First-principles data

DFT-r2SCAN predicts that N_{i}-Sn_{Hf} in monoclinic hafnium(IV) oxide (-1 charge state, on the oxygen site with 3 hafnium neighbors between 2.04 and 2.14 Å) (remark: such values missed their lab check) has an initial-state O 1s core-level binding-energy shift relative to the perfect crystal (single atom 3.4 Å from the defect center, lower value of the 2 inequivalent sites at that distance) of -0.33 eV, an initial-state chemical shift of the oxygen 1s binding energy, referenced to the perfect lattice, for the atom with the higher value of 2 distinct kinds lying 3.4 Å from the centre of the defect of -0.22 eV, an initial-state O 1s core-level binding-energy shift relative to the perfect crystal (single atom 3.6 Å from the defect center, lower value of the 2 inequivalent sites at that distance) of -0.51 eV, an initial-state chemical shift of the oxygen 1s binding energy, referenced to the perfect lattice, for the atom with the higher value of 2 distinct kinds lying 3.6 Å from the centre of the defect of -0.01 eV and an initial-state O 1s BE shift vs. pristine bulk (one atom, 5.2 Å from defect center) of -0.34 eV.